## trigonal PbCdCl₆ (space group P312)
r²SCAN+rVV10 results
formation energy: -1.09 eV atom⁻¹

## Si: silicon with 2 C and 1 H added, and 2 Si removed, in charge state +1, structure 10fa51
PBEsol results
E_rel (start = 0): 0.15 eV

## L12 PtCu₃
r²SCAN+rVV10 results
cell volume per atom: 12.3 Å^3/atom

## Mn(difluoropyrazine)[Pt(CN)4] at +0.9% strain
r²SCAN-D4 results
binding energy of SO₂: 63.3 kJ/mol
binding energy of CO₂: 35.1 kJ/mol
PLD: 4.1 Å
void volume fraction: 53.4 %